[DFT-PBEsol] Cu₂HgSiS₃Se (010) surface (Cm), film thickness 11.6 Å: electron affinity = 4.7 eV